Computed values

## Mn2NiCuAs2 [P-4m2]
r2SCAN meta-GGA results
net moment: 1.50 μB/atom

## SrMnOF4 [Imma]
r²SCAN+U results
net moment: 0.00 μB/atom

## LiGdMgSn [F-43m]
r2SCAN meta-GGA results
net moment: 0.00 μB/atom

## YBi2O4Br [P4/mmm]
r²SCAN+rVV10 results
net moment: 0.00 μB/atom

## Mn4Si [Immm]
r2SCAN meta-GGA results
net moment: 0.00 μB/atom

## SmBiTe [P4/nmm]
r²SCAN+rVV10 results
remark: 4f moments left out
net moment: 0.00 μB/atom

## NaH2P3O6F6 [Cc]
r²SCAN+rVV10 results
net moment: 0.00 μB/atom

## Fe5Co3P4 [Pm]
r2SCAN meta-GGA results
net moment: 0.80 μB/atom